Computed values

Task: estimate the transition-state theory on optB88-vdW//r²SCAN+rVV10 result for the reaction C6H6N* + H* → aniline at a full inhibitor layer of aniline (bound by aniline + OH* → C6H6N* + H2O; 2.3 per nm²) on hydroxylated ($\bar{1}$11) surface of monoclinic ZrO$_{2}$, with 4.5 bridging OH groups per nm² (A = 1.33 nm² per cell) (remark: r2SCAN+rVV10 missed its lab check on layers' densities and losses).
Answer: Arrhenius activation energy of the forward reaction (250 °C) 0.18 eV, log10 of the rate constant of the forward reaction in s⁻¹ (250 °C) 10.9, log10 of the reverse rate constant in s⁻¹ (250 °C) 9.7, Arrhenius activation energy of desorption of the gaseous product (250 °C) 1.66 eV and log10 of the rate constant of desorption of the gaseous product in s⁻¹ (250 °C) 2.1

Task: estimate the DFT (r2SCAN) result for an O atom (bonded to 2 In and 1 Ga; 3.90 Å from the defect) at an O vacancy (charge 0; the missing O was bonded to 1 Ga and 2 Zn; nearest metals Zn at 1.4 Å, Zn at 1.6 Å, Ga at 1.6 Å, Zn at 3.5 Å and Ga at 3.6 Å) in low-density amorphous structure of InGaZnO$_{4}$ at 5.24 grams per cubic centimetre (remark: such values missed their lab check; a learned potential made the glass).
Answer: quadrupole coupling C_Q of ¹⁷O 4.17 MHz and field-gradient asymmetry η 0.85

Task: estimate the transition-state theory on optB88-vdW//r²SCAN+rVV10 result for the reaction Si-H* + SiH3Cl → Si-SiH3* + HCl on Si(110) slab with one H adsorbed on each Si atom of the top layer (1.25 nm² periodic slab, gas held at 10 Pa) (remark: r2SCAN+rVV10 missed its lab check on sticking probabilities; with estimated vibrations).
Answer: log10 of the rate constant of the reaction from the adsorbed state in s⁻¹ (250 °C) -9.7

Task: estimate the DFT (r2SCAN) result for a free-standing (100) nanofilm (thickness 0.71 nm) of cobalt disilicide (Fm$\bar{3}$m) (5-atomic-layer slab with two Si-terminated surfaces) (remark: this method missed its lab check on elements' work functions).
Answer: work function 4.90 eV

Q: What does PBEsol ΔSCF on r²SCAN geometries give for an O atom (bonded to 1 Si at 1.63 Å and 1 Ti at 1.89 Å with an angle of 103°; 3.0 Å from the defect's centre; 2.1 Å into the amorphous SiO2 from the electrode's outer plane) at C on O's site (2.7 Å into the amorphous SiO2 from the electrode's outer plane) in a stack of amorphous SiO$_{2}$ sandwiched between TiN(001) electrodes with 1.7 additional O atoms/nm² (remark: atoms' shifts narrowly missed their lab check; one small model of the interface; atoms move off their sites)?
A: The core-level O 1s binding-energy shift (relative to the same atom without the defect) is -2.13 eV, the initial-state part of the O 1s shift (relative to the same atom without the defect) is -0.84 eV and the final-state (screening) part of the O 1s shift (relative to the same atom without the defect) is -1.29 eV.

Q: What does ωB97M-V/SMD//B3LYP-D4 give for the aqueous cleavage of the Si-O bond of Si(OH)3-OB(OH)2 (a cluster model of borosilicate glass) by water (helped by H3PO4) (3 further explicit waters, etchant at 1 mol/L, associative path) (remark: this method missed its lab check)?
A: The electronic energy of the reactant complex relative to the separated reactants is -45.9 kJ/mol, the electronic energy of the first transition state relative to the separated reactants (Si-O forms) is -11.8 kJ/mol, the electronic energy of the first intermediate relative to the separated reactants (adduct) is -25.1 kJ/mol, the electronic energy of the second transition state relative to the separated reactants (2 H transfers) is 1.0 kJ/mol, the electronic energy of the second intermediate relative to the separated reactants (adduct) is -13.8 kJ/mol and the electronic energy of the third transition state relative to the separated reactants (Si-O breaks and H transfer) is -5.0 kJ/mol.

Task: estimate the transition-state theory on optB88-vdW//r²SCAN+rVV10 result for the reaction O-H* + HfCpCl3 → O-HfCl3* + CpH (HfCpCl3 = trichloro(cyclopentadienyl)hafnium) at a full inhibitor layer of (dimethylamino)trimethylsilane (bound by SiMe3(NMe2) + H* → SiC3H9* + C2H7N; 2.5 per nm²), less one molecule per cell, on amorphous HfO$_{2}$ with 6.7 OH/nm² (1.19 nm² periodic slab, gas held at 10 Pa) (remark: not checked against measurements; one patch of a glass that a learned potential made; with estimated vibrations).
Answer: log10 of the rate constant of the reaction from the adsorbed state in s⁻¹ (250 °C) 3.6

Task: estimate the r²SCAN+rVV10 with PBEsol's Born charges and ε∞ result for a (111) superlattice of rock-salt SrO and BaO (2 and 1 cation planes in turn, stress-free, space group P-3m1, pseudocubic axes a ≤ b ≤ c, single domain at 0 K and fixed strain) (remark: not checked against measurements).
Answer: lowest principal static permittivity 23.0, middle principal static permittivity 24.5 and highest principal static permittivity 24.5

Q: What does hybrid DFT (HSE06) give for a N–N defect pair (NO–NO) in zinc oxide (charge -1, spin 1/2, about Cs symmetry, nucleus: Zn with 1 N at 1.94 Å and 3 O at 1.99 to 2.02 Å, 1.94 Å from the atom with the most spin, mean of 2 alike) (remark: the isotropic part lacks core polarization)?
A: The isotropic ⁶⁷Zn hyperfine coupling a is 1.40 MHz and the axial ⁶⁷Zn hyperfine coupling b (A∥ = a + 2b) is 2.84 MHz.

Q: What does harmonic transition-state theory on rev-vdW-DF2 give for the reaction Ti(C2H5)CpCl2* → Ti(C2H4)CpCl2* + H* on Al-terminated Al3Ti(110) (remark: this method missed its lab check on barriers; a bond is so stretched that an adsorbate may be little more than its pieces; the barrier may be too low, as DFT didn't follow the whole path; the barrier may be far too high, as the path may not begin at the reactant's lowest pose)?
A: The log10 of the forward rate constant in s⁻¹ (200 °C) is 3.8, the log10 of the forward rate constant in s⁻¹ (300 °C) is 5.3 and the log10 of the forward rate constant in s⁻¹ (400 °C) is 6.4.

Task: estimate the r²SCAN ΔSCF on HSE06+D3(BJ) geometries result for a Hf atom (bonded to 1 F at 1.91 Å and 7 O at 2.06 to 2.66 Å; bonded to the added F; 2.7 Å into the amorphous HfO2 from the interface) at an O dangling bond (backed by one Hf) with F in place of the O (charge 0; 1.3 Å into the amorphous HfO2 from the interface) in a stack of amorphous HfO2 on monolayer WSe2 (remark: atoms' shifts narrowly missed their lab check; one small model of the interface; the frozen core made Hf's shifts 21% too large in test molecules).
Answer: core-level Hf 4f binding-energy shift (relative to the same atom without the defect) 0.33 eV

Task: estimate the r²SCAN+rVV10 result for the reaction O-H* + MoO2Cl2 → O-MoO2Cl* + HCl at a full inhibitor layer of ethanol (bound by EtOH + OH* → C2H5O* + H2O; 3.4 per nm²), less one molecule per cell, on amorphous SiO2 with 4.1 OH per nm² (1.45 nm² cell) (remark: one patch of a glass that a learned potential made; the slab has a lower form).
Answer: Bader charge of the reacting O atom at the transition state -1.43 e, Bader charge of the reacting H atom at the transition state 0.51 e, Bader charge of the reacting Mo atom at the transition state 2.60 e and Bader charge of the reacting Cl atom at the transition state -0.57 e

Q: What does r²SCAN ΔSCF on r²SCAN+rVV10 geometries give for a C atom (bonded to 3 H and Si; one of 3 alike) of intact adsorbed SiMe3Cl on bare Ru(0001) (coverage 0.99 per nm²) (remark: not checked against measurements; at best metastable, as a reacted form is lower)?
A: The core-level C 1s binding-energy shift (relative to C bonded to 3 H and Si in gaseous SiMe3Cl, after adding the adsorbate-free surface's work function) is -0.86 eV, the initial-state part of the C 1s shift (relative to C bonded to 3 H and Si in gaseous SiMe3Cl, after adding the adsorbate-free surface's work function) is 1.17 eV and the final-state (screening) part of the C 1s shift (relative to C bonded to 3 H and Si in gaseous SiMe3Cl, after adding the adsorbate-free surface's work function) is -2.03 eV.

Q: What does ωB97M-V//r²SCAN+rVV10 give for the reaction Co* + 2 Cl* + PEt3(g) → Co vacancy + CoCl2(PEt3)(g) at a top Co atom (originally bonded to 5 Cl) on CoCl2(10-14) (1.49 nm² cell) (remark: not checked against measurements; another spin state is close in energy)?
A: The overall reaction energy per atom removed is 1.67 eV.

Task: estimate the r²SCAN+rVV10 on rescaled PBEsol geometries result for a (701)-oriented molybdenum surface (Im$\bar{3}$m) (off-cut from (100), not reconstructed) (remark: not checked against measurements).
Answer: work function 3.92 eV
When Mo (Im-3m) is measured, the work function is 4.6 eV (approximate value).

Q: What does r²SCAN with HSE06 band edges give for Fe on Ga's site in wurtzite GaN (P63mc) (remark: a charge may not be stable; this method missed its lab check)?
A: The highest stable charge is 2 e.

Task: estimate the HSE06 ΔSCF result for a Si atom (bonded to 3 Si at 2.34 to 2.37 Å; 0.0 Å from the defect's centre; 0.3 Å into the Si from the interface) at a Si dangling bond (backed by three Si, a model of the Pb1 centre) (charge -1; 0.3 Å into the Si from the interface) in a stack of nitrided SiO$_{2}$ film on the Si(001) substrate (remark: atoms' shifts narrowly missed their lab check; one small model of the interface; the frozen core made Si's shifts 12% too large in test molecules).
Answer: core-level Si 2p binding-energy shift (relative to the mean line inside the Si without the defect) -1.53 eV

Task: estimate the LC-ωPBE-D3(BJ)/SMD//B3LYP-D4 with no outer waters and a literature proton hydration energy result for the aqueous equilibrium C4H4O5²⁻ ⇌ C4H3O5³⁻ + H⁺ (ligand, in any protonation state: L-malate) (remark: the same calculation in ωB97M-V/SMD missed its lab check; the method's mean absolute error on like measurements is 3.8 log units).
Answer: pKa at 25 °C 30.1

Task: estimate the RPBE on rescaled r²SCAN geometries result for a free-standing (111) nanofilm (thickness 1.76 nm) of rhodium (Fm$\bar{3}$m) (slab of 8 atomic layers, ordered H adlayer (8 atoms/nm²) on the top surface) (remark: not checked against measurements; for the clean film: the relaxation wasn't fully converged).
Answer: adsorption energy per H atom (against ½ H2, negative if bound, without zero-point energy) -0.37 eV

Q: What does rev-vdW-DF2 give for a single phosphorus atom substituted into the iridium lattice 4.4 Å beneath the (111) face (remark: this method missed its lab check on pure metals)?
A: The substitution energy (P taken from gaseous PH3 minus 3/2 H2, Ir returned to solid Ir) is 1.04 eV.

Q: What does DFT (r2SCAN) give for a contact between Al-terminated and Al$_{2}$-terminated (110) faces of theta-phase CuAl$_{2}$ with 11.5 fluorine atoms per square nanometer in between (written bottom/top, parallel close-packed rows) (remark: an idealized interface; a lower structure may exist)?
A: The shortest F-Al distance is 1.78 Å and the shortest F-Cu distance is 3.07 Å.

Task: estimate the r²SCAN-D4/SMD//B3LYP-D4 result for aqueous-phase Zr–N bond scission by F⁻ in the model cluster Zr(OH)$_{3}$-NH$_{2}$ for the oxidised surface of zirconium nitride (3 additional explicit water molecules, 1 M etchant, pathway in which the metal first binds the incoming group) (remark: this method missed its lab check; the metal has fewer neighbors than in many solids, so may react far more easily than its film; the metal may hold too few waters; ωB97M-V's barriers on metals are below measured ones).
Answer: Gibbs energy barrier at 25 °C (largest rise from the reactants or any minimum reached first) 34.5 kJ/mol and log10 of the Eyring rate per bond in s⁻¹ (25 °C, 1 mol/L of etchant) 6.7

Task: estimate the DFT (PBEsol) result for Al-Ta co-doped m-HfO$_{2}$ (P21/c), 12.5 cat% Al and 12.5 cat% Ta (σ = 0, single SQS configuration, Hf$_{24}$Al$_{4}$Ta$_{4}$O$_{64}$) (remark: not checked against measurements).
Answer: computed band gap (counting any defect levels) 3.37 eV

Q: What does r²SCAN-D4//ωB97X-D3(BJ) give for the gas-phase dissociative ionization e⁻ + Mo(iPrCp)2H2 → Mo(iPrCp)H2⁺ (rearranged) + iPrCp + 2 e⁻ (remark: not checked against measurements)?
A: The thermochemical threshold energy at 0 K is 11.15 eV.

Q: What does rev-vdW-DF2 give for TiH(NH)/TiN(100) with mixed N/Ti termination?
A: The shortest bond from adsorbate Ti to surface N is 1.88 Å, the shortest bond from adsorbate Ti to surface Ti is 2.82 Å, the shortest bond from adsorbate H to surface Ti is 1.96 Å, the shortest bond from adsorbate N to surface Ti is 2.08 Å, the Ti-H bond length within the adsorbate is 1.93 Å and the Ti-N bond length within the adsorbate is 1.84 Å.

Q: What does LC-ωPBE-D3(BJ)/SMD//B3LYP-D4 give for the HF-facilitated splitting of the Si–N linkage of Si(NH$_{2}$)$_{2}$F-NHSiH$_{3}$ (a molecular model of silicon nitride) by water in aqueous media (1 M etchant, 3 more waters treated explicitly, associative channel) (remark: this method missed its lab check)?
A: The Gibbs energy of the reactant complex relative to the separated reactants (25 °C) is 14.6 kJ/mol, the Gibbs energy of the first transition state relative to the separated reactants (Si-O forms, 25 °C) is 29.1 kJ/mol, the Gibbs energy of the first intermediate relative to the separated reactants (adduct, 25 °C) is -4.7 kJ/mol, the Gibbs energy of the second transition state relative to the separated reactants (3 H transfers, 25 °C) is 17.6 kJ/mol, the Gibbs energy of the second intermediate relative to the separated reactants (adduct, 25 °C) is -21.4 kJ/mol and the Gibbs energy of the third transition state relative to the separated reactants (2 H transfers, 25 °C) is -13.4 kJ/mol.

Q: What does DFT (PBEsol) give for Al$_{2}$Ag$_{3}$La (P6/mmm) (r2SCAN-relaxed structure)?
A: The product ρλ of resistivity and mean free path (constant mean free path, along a) is 16.8 ×10⁻¹⁶ Ω m², the product ρλ of resistivity and mean free path (constant mean free path, along c) is 11.1 ×10⁻¹⁶ Ω m² and the product ρλ of resistivity and mean free path (constant mean free path, from the conductivity's mean over directions) is 14.4 ×10⁻¹⁶ Ω m².

Task: estimate the ωB97M-V/SMD//B3LYP-D4 with 12 explicit outer waters result for the aqueous equilibrium [Ba(H2O)9]²⁺ + F⁻ ⇌ [BaF(H2O)7]⁺ + 2 H2O (remark: this method missed its lab check; the method's mean absolute error on like measurements is 1.8 log units).
Answer: log10 of the binding constant at 25 °C 0.1 and standard Gibbs energy of reaction at 25 °C -0.8 kJ/mol

Task: estimate the ωB97M-V//ωB97X-D3(BJ) result for the gas-phase dissociative ionization e⁻ + Zr(OtBu)3 → Zr(OtBu)2 + OtBu⁺ (rearranged) + 2 e⁻ (remark: not checked against measurements; spin-contaminated).
Answer: thermochemical threshold energy at 0 K 11.06 eV

Task: estimate the PBEsol on r²SCAN geometries result for the model's 8 O atoms bonded to two Hf and one W in the monoclinic HfO2(010) in a stack of monoclinic HfO2(010) between W(110) electrodes with 5.6 more O per nm² (remark: atoms' shifts narrowly missed their lab check; one small model of the interface; the shift's zero is unsure by a few tenths of an eV).
Answer: mean initial-state O 1s binding-energy shift (relative to the mean line 3 to 5.5 Å from the metal in the monoclinic HfO2(010)) -0.08 eV, lowest initial-state O 1s binding-energy shift (relative to the mean line 3 to 5.5 Å from the metal in the monoclinic HfO2(010)) -0.40 eV and highest initial-state O 1s binding-energy shift (relative to the mean line 3 to 5.5 Å from the metal in the monoclinic HfO2(010)) 0.30 eV

Q: What does transition-state theory on rev-vdW-DF2//r²SCAN+rVV10 give for the reaction O-H* + HfCl4 → O-HfCl3* + HCl (first ligand exchange) on AlN(10$\bar{1}$0) with OH on every surface Al and H on every surface N, one per atom (A = 0.93 nm² per surface cell) (remark: r2SCAN+rVV10 missed its lab check on barriers; a lower path may exist)?
A: The log10 of the rate constant of crossing the barrier in s⁻¹ (from the adsorbed state, 100 °C) is -2.1, the log10 of the rate constant of crossing the barrier in s⁻¹ (from the adsorbed state, 200 °C) is 1.0, the log10 of the rate constant of crossing the barrier in s⁻¹ (from the adsorbed state, 300 °C) is 3.0 and the log10 of the rate constant of crossing the barrier in s⁻¹ (from the adsorbed state, 400 °C) is 4.5.

Q: What does LAK on r²SCAN geometries give for an O atom (bonded to 4 In; 3.37 Å from the defect) at an O vacancy (charge 0; the missing O was bonded to 4 In; nearest metals In at 1.6 Å, In at 1.8 Å, In at 2.4 Å, In at 2.5 Å and In at 3.7 Å) in amorphous In$_{2}$O$_{3}$ (remark: such values missed their lab check; a learned potential made the glass)?
A: The quadrupole coupling C_Q of ¹⁷O is 2.43 MHz.